First-principles data

TASK on r2SCAN geometries gives anatase TiO2 (I41/amd) with a 6.25% Ta fraction on the Ti sublattice (1.8×10²¹ cm⁻³) (periodic charge-neutral doping, pristine r2SCAN lattice constants, SOC not included) (remark: the same calculation in HSE06 missed its lab check) an optical effective mass along c (undoped host with as many electrons in rigid bands) of 13.3 m_e and an optical effective mass perpendicular to c (undoped host with as many electrons in rigid bands) of 0.774 m_e.

r2SCAN-D4//ωB97X-D3(BJ) predicts that the gas-phase protolysis Ta(CH3)3Cl2 + HI → Ta(CH3)2Cl2I + CH4 (remark: the same calculation in ωB97M-V missed its lab check on transition metals' reaction enthalpies) has a reaction enthalpy at 298 K of -142.3 kJ/mol.

r2SCAN ΔSCF on r2SCAN+rVV10 geometries gives a C atom (bonded to 3 H, and to Si of the surface) of intact adsorbed GaMe3 on bare β-Si3N4(10-10) (coverage 0.76 per nm²) (remark: not checked against measurements; partly dissociated, with a bond stretched by over 18%; at best metastable, as a reacted form is lower; less sure, as electrons probably drifted into a level that the hole pulls down) a core-level C 1s binding-energy shift (relative to C bonded to 3 H and Ga in gaseous GaMe3) of 2.00 eV and a final-state (screening) part of the C 1s shift (relative to C bonded to 3 H and Ga in gaseous GaMe3) of -1.37 eV.

r2SCAN+rVV10 gives the etch step *TiF2 + *O + HF(g) + H2O(g) → *TiF2-F + *O-H + H2O(g), where F is shared with Ti (HF splitting its H-F bond over TiF2 and O, with H2O as the proton's relay) on fluorinated anatase TiO2(101), with 5.2 terminal F and 5.2 bridging F per nm² (1.16 nm² cell) (remark: not checked against measurements; a higher saddle may lie on the way; the product is barely a minimum; the saddle covers only a later part of the step; the saddle covers only part of the step) a reverse barrier (from the adsorbed products) of 0.03 eV.

DD-r2SCAN gives the Ge_Al–Be_Al center in AlN (aluminum nitride) (most favourable atomic arrangement for each defect charge) (remark: not checked against measurements) a lowest principal value of the elastic dipole (positive if it expands the crystal) (charge +1, Fermi level at the valence band top) of -7.2 eV, a middle principal value of the elastic dipole (positive if it expands the crystal) (charge +1, Fermi level at the valence band top) of -6.7 eV and a highest principal value of the elastic dipole (positive if it expands the crystal) (charge +1, Fermi level at the valence band top) of 6.6 eV.

ωB97M-V/C-PCM//B3LYP-D4 predicts that Si-O bond breaking by HF(aq) in SiO2 modeled as a Si(OSiH3)F2-OSiH3 cluster (1 M etchant, 2 more waters treated explicitly, associative channel) (remark: this method missed its lab check) has a Gibbs energy barrier at 25 °C (largest rise from the reactants or any minimum reached first) of 53.8 kJ/mol and a log10 of the Eyring rate per bond in s⁻¹ (25 °C, 1 mol/L of etchant) of 3.4.

LAK on r2SCAN geometries predicts that an In atom (bonded to 5 O; 3.77 Å from the defect) at interstitial H (charge +1; as a hydroxyl; nearest metals Zn at 2.4 Å, Zn at 2.4 Å, In at 2.5 Å, In at 2.6 Å and In at 2.7 Å) in amorphous indium gallium zinc oxide with an atomic ratio of In:Ga:Zn = 2:1:3 (remark: such values missed their lab check, which had only other elements; a learned potential made the glass; the sign means little, as η is near 1) has a quadrupole coupling C_Q of ¹¹⁵In of -217 MHz.

HSE06 ΔSCF on r2SCAN geometries gives a Zn atom (neighbours O at 1.89, 1.90 and 1.91 Å; nearest metal Ga at 3.16 Å; 2.19 Å from the defect) at an O vacancy (charge +2; the missing O was bonded to 2 In and 2 Zn; nearest metals Zn at 2.2 Å, Zn at 2.2 Å, Ga at 2.7 Å, In at 2.8 Å and In at 2.9 Å) in amorphous In-Ga-Zn oxide (In:Ga:Zn = 1:1:4) (remark: not checked against measurements; a learned potential made the glass; without the cell's charged background, about 0.2 eV higher per unit of positive charge) a core-level Zn 2p binding-energy shift (relative to its element's mean in the defect-free film) of 0.74 eV.

DFT-HSE06 predicts that the Mg_Ga–Al_Ga center in GaN (gallium(III) nitride) (charge 0, spin 1/2, about C1 symmetry, nucleus: Ga with 4 N at 1.91 to 1.96 Å, 1.91 Å from the atom with the most spin, the higher in isotropic coupling's size of 2 such) (remark: may not be the lowest state of this charge; not fully relaxed; the cell is far too small for this state) has a quadrupole coupling eQVzz/h of ⁶⁹Ga of -10.0 MHz, a field-gradient asymmetry η of 0.04, a net spin on the atom (in its Voronoi cell) of -0.002 electrons, a net s spin on the atom (in its PAW sphere) of -0.002 electrons, a net p spin on the atom (in its PAW sphere) of -0.002 electrons and a net d spin on the atom (in its PAW sphere) of 0.003 electrons.

B3LYP-D4/C-PCM predicts that the second transition state in the aqueous cleavage of the Si-O bond of Si(OH)F2-OSi(OH)3 (a cluster model of SiO2) by F⁻ with NH4⁺ (3 further explicit waters, etchant at 1 mol/L, its parts already together, associative path; at this point: Si-O forms) has a Si-O distance (bond to the leaving group) of 1.684 Å, a magnitude of the imaginary frequency of 82 cm-1, a Si-O distance (forming bond) of 2.604 Å and an angle between the forming bond and the bond to the leaving group of 77 degrees.

r2SCAN+rVV10 gives Ti/Pt(100), single adatom at a close-packed step (remark: the adatom is metastable, as it's lower once it enters or rearranges the surface) a distance to the nearest Pt atom (at the step's foot) of 2.45 Å, a Bader charge (at the step's foot) of 1.57 e and a magnitude of its Hirshfeld spin moment (at the step's foot) of 0.00 μB.

DFT-HSE06 gives H-decorated O vacancy near the interface of amorphous La2O3 on amorphous SiO2 (3.1 Å into the a-La2O3 from interface 1) (remark: one site in one model; this method missed its lab check) an isotropic La-139 hyperfine coupling of the atom with the most spin (charge state 0) of 144.5 MHz.

harmonic transition-state theory on optB88-vdW//rev-vdW-DF2 predicts that the reaction CH3CHO* → CH3CO* + H* on Al/Ru-terminated RuAl(110) (remark: the same calculation in rev-vdW-DF2 missed its lab check on barriers) has a log10 of the forward rate constant in s⁻¹ (200 °C) of 13.0, a log10 of the forward rate constant in s⁻¹ (300 °C) of 13.0, a log10 of the forward rate constant in s⁻¹ (400 °C) of 12.9, a log10 of the backward rate constant in s⁻¹ (300 °C, per site at unit coverages) of 7.1 and a log10 of the reaction probability per collision from the gas (300 °C) of 0.0.

DD-PBE0 on HSE06 geometries predicts that the Ti_Hf–Al_Si center in hafnon (hafnium orthosilicate) (charge +1, spin 1, about C1 symmetry, nucleus: Hf with 8 O at 2.05 to 2.29 Å, 2.2 Å from the atom with the most spin) has a net spin on the atom (in its Voronoi cell) of -0.009 electrons.

DFT-r2SCAN gives Pd2Al3 (P-3m1, no. 164) (D5_13, tensile loading in the [2-1-10] direction under uniaxial stress) (remark: past the first instability in r2SCAN) a stiffness of the softest long-wavelength acoustic wave (at 15% tensile strain) of 16.3 GPa and a stiffness of the softest long-wavelength acoustic wave (at 17.5% tensile strain) of 6.5 GPa.

PW6B95-D3(BJ)//ωB97X-D3(BJ) predicts that the metathesis reaction Ir(CH2CHCH2)(CO)3 + Zn(C2H5)2 → Ir(C2H5)(CO)3 + Zn(CH2CHCH2)(C2H5) in the gas phase (remark: not checked against measurements) has a reaction enthalpy at 298 K of 45.0 kJ/mol.

r2SCAN+rVV10 predicts that the etch step Cl(g) → Cl (on its neighbour Si), with none of the surface's bonds parted (the first reaction of Cl• near the Si-Si back bond of (*GeCl)(*Si)2SiCl) on Si0.5Ge0.5(100)-(2×1) with its dimer atoms each bearing one Cl (near the site: one Si atom starts bonded to Si at 2.35, Ge at 2.38, Ge at 2.40, Ge at 2.40 Å, 1.22 nm² cell) (remark: not checked against measurements; its electronic state is in doubt; one random arrangement of the alloy; without the halogen atom's spin-orbit coupling) has a reaction energy (from the separated reactants to the product) of -1.81 eV.

DFT-r2SCAN predicts that an O atom (bonded to 2 In and 2 Ga; 3.83 Å from the defect) at an O vacancy (charge +2; the missing O was bonded to 1 In and 2 Ga; nearest metals Ga at 2.1 Å, In at 2.2 Å, Ga at 2.6 Å, Ga at 2.8 Å and In at 3.6 Å) in amorphous In-Ga-O with In:Ga = 2:1 (remark: not checked against measurements; a learned potential made the glass; includes a lasting rearrangement of the glass; without the cell's charged background, about 0.2 eV higher per unit of positive charge; with the core hole its sign may differ) has an initial-state O 1s binding-energy shift (relative to its element's mean in the defect-free film) of 0.24 eV and an initial-state O 1s binding-energy shift (relative to the same atom without the defect) of 0.03 eV.

r2SCAN-D4//ωB97X-D3(BJ) predicts that the gas-phase protolysis Hf(N(CH3)2)4 + N2H4 → Hf(N(CH3)2)3(NH2NH) + HN(CH3)2 (remark: the same calculation in ωB97M-V missed its lab check on transition metals' reaction enthalpies) has a reaction enthalpy at 298 K of -27.6 kJ/mol.

RPBE//rev-vdW-DF2 predicts that the reaction Ru(Me-amd)2(CO)2* + H* → Ru(Me-amd)(CO)2* + HMe-amd* on Ru/Si-terminated CsCl-type RuSi(110) (HMe-amd: N,N'-dimethylacetamidine, Me-amd: N,N'-dimethylacetamidinate) (remark: the saddle is only one stage's, and another may be higher; the barrier may be far too high, as the path may not begin at the reactant's lowest pose; DFT didn't follow the whole path; the top lies below the separated reactants or products) has an activation barrier from the separately adsorbed reactants of -0.10 eV.

BEEF-vdW on rev-vdW-DF2 geometries predicts that an ordered monolayer of the alcohol C4H10O (R-OH → RO* + ½ H2, R = butyl) on bare TiN(100) surface (remark: this kind of calculation missed its lab check) has a packing density with the lowest energy per molecule (out of 3.2, 3.74 and 4.48) of 3.20 molecules/nm².

transition-state theory on PBEsol gives Pt/Ta(110), single adatom at a close-packed step (remark: the same calculation in r2SCAN+rVV10 missed its lab check on barriers; the prefactor is assumed, and may be tenfold off) a rate per path of descending the step by exchange (25 °C) of 0.0033 s⁻¹, a rate per path of descending the step by exchange (100 °C) of 2.8 s⁻¹, a rate per path of descending the step by exchange (250 °C) of 5900 s⁻¹ and a rate per path of descending the step by exchange (400 °C) of 410000 s⁻¹.

DFT-r2SCAN gives In hopping between interstitial positions in VN (vanadium mononitride) (P-6m2, no. 187) (remark: not checked against measurements) a migration barrier (within the (001) plane) of 1.98 eV, a migration barrier (in all three dimensions) of 2.87 eV and a solution energy at the highest saddle (against bulk In) of 17.64 eV.

DFT-r2SCAN gives an In atom (with a share of the trapped electrons; neighbours O at 2.17, 2.17, 2.22 and 2.32 Å; nearest metal Zn at 2.74 Å; 2.77 Å from the defect) at interstitial H (charge -1; as a hydroxyl; nearest metals Zn at 2.4 Å, Zn at 2.5 Å, Zn at 2.7 Å, Zn at 2.8 Å and In at 2.8 Å) in amorphous In-Zn oxide (In:Zn = 1:5) (remark: a learned potential made the glass; it may ionize in a larger cell; metals trap two of the electrons, and in HSE06 such forms are almost never as stable as charge +1; includes a lasting rearrangement of the glass) a gain of s electrons in the atom's sphere (relative to the same atom without the defect) of 0.13.

rev-vdW-DF2 gives the elementary step SiH2I2* → SiHI2* + H* on NiSi(111) (Ni/Si termination, I precoverage 5.2 nm⁻²) (slab area 1.16 × 10⁻¹⁴ cm² per cell) (remark: this method missed its lab check on clean surfaces' barriers; the layer rearranges into a higher form than its reference, and a lower one may exist) an energy of the transition state relative to the gas-phase reactant of 0.30 eV.

DFT-r2SCAN predicts that cubic diamond (Fd-3m) with 3.12% substitution of C by Te (dopant density 5.5×10²¹ cm⁻³) (periodically repeated neutral impurity with 3m point symmetry, at the pure host's r2SCAN lattice constants, SOC not included) (remark: not checked against measurements; another form is close in energy, and other methods may prefer it; its carriers are neither clearly free nor bound) has a mean energy of the Te p level in the conduction band (above the valence band edge) of 5.09 eV, a bottom of the Te p level in the conduction band (above the valence band edge) of 4.80 eV, a top of the Te p level in the conduction band (above the valence band edge) of 5.59 eV, a filling of the Te p level in the conduction band of 0.0 % and a share on Te of the Te p level in the conduction band of 32 %.

DFT-r2SCAN predicts that a Zn atom (bonded to 4 O; 2.49 Å from the defect) at an O vacancy holding two H (charge +2; as one H on metal and a hydroxyl; the missing O was bonded to 2 Ga and 1 Zn; nearest metals Ga at 1.8 Å, Ga at 2.1 Å, Zn at 2.5 Å, Ga at 2.9 Å and Ga at 3.1 Å) in amorphous Ga-Zn-O with Ga:Zn = 5:1 (remark: not checked against measurements; a learned potential made the glass; without the cell's charged background, about 0.2 eV higher per unit of positive charge; with the core hole its sign may differ) has an initial-state Zn 1s binding-energy shift (relative to its element's mean in the defect-free film) of 0.13 eV and an initial-state Zn 1s binding-energy shift (relative to the same atom without the defect) of 0.53 eV.

DFT-HSE06 predicts that N on O's site next to N on O's site in HfO2 (Pca21) (charge +1, spin 1/2, on the O site with 3 Hf at a mean 2.10 Å and the O site with 3 Hf at a mean 2.10 Å, about C1 symmetry, nucleus: Hf with 5 O at 2.03 to 2.19 Å and 2 N at 2.05 to 2.19 Å, 2.05 Å from the atom with the most spin) (remark: the electron may be partly the host's own; the isotropic part lacks core polarization) has a principal ¹⁷⁷Hf hyperfine value (smallest in size) of -11.0 MHz, a principal ¹⁷⁷Hf hyperfine value (middle in size) of -15.0 MHz and a principal ¹⁷⁷Hf hyperfine value (largest in size) of -15.6 MHz.

PBEsol on r2SCAN+rVV10 geometries gives (B, Li)-codoped rock-salt MgO (1 B and 1 Li replacing Mg, 16 formula units) (minimum-energy configuration among those sampled, fully optimized, Cm symmetry, a ≤ b ≤ c in pseudocubic notation) (remark: not checked against measurements) a mean Born effective charge of Li along a of 1.00 e, a mean Born effective charge of Li along b of 1.00 e, a mean Born effective charge of Li along c of 1.06 e, a mean Born effective charge of O along a of -1.93 e, a mean Born effective charge of O along b of -1.93 e and a mean Born effective charge of O along c of -1.93 e.

HSE06 on r2SCAN geometries predicts that an O atom (bonded to 2 In and 2 Zn; 3.79 Å from the defect) at an O vacancy holding one H (charge -1; as H on metal; the missing O was bonded to 2 In, 1 Ga and 1 Zn; nearest metals Zn at 2.0 Å, Ga at 2.1 Å, In at 2.3 Å, In at 2.5 Å and In at 3.2 Å) in amorphous In-Ga-Zn oxide (In:Ga:Zn = 3:1:1) (remark: such values missed their lab check; a learned potential made the glass; it may ionize in a larger cell; metals trap two of the electrons, and in HSE06 such forms are almost never as stable as charge +1) has a quadrupole coupling C_Q of ¹⁷O of 3.80 MHz.

r2SCAN molecular dynamics predicts that the recoil ejection of H from the surface of clean Si(100)-p(2×2) (buckled dimers) + 6.8 HCl/nm² (individual trajectory of hydrogen recoiling perpendicularly outward from 1.87 Å below the slab's highest atom, initial kinetic energy 3.861 eV, 1 H–Si bond to the surface, 0 K, 1.18 nm² cell) has a greatest force pulling the H back of 3.27 eV/Å, a rise of the H at the greatest force of 0.62 Å, an angle of its flight from the normal (as the H comes clear) of 57 degrees, a kinetic energy of its lateral motion (as the H comes clear) of 0.25 eV, a kinetic energy of the slab (as the H comes clear) of 0.03 eV and a largest displacement in the slab (as the H comes clear) of 0.11 Å.

PBE0-D3(BJ)/SMD//B3LYP-D4 predicts that the aqueous cleavage of the Si-O bond of Si(OH)2-O in the ring Si(OH)2O(SiH2O)2 (a cluster model of strained SiO2) by HF2⁻ with NH4⁺ (3 more waters included explicitly, 1 mol dm⁻³ etchant with its components already associated, proceeds associatively) (remark: this method missed its lab check; the change with temperature is unreliable) has a log10 of the Eyring rate per bond in s⁻¹ (80 °C, 1 mol/L of preassociated etchant) of 3.3.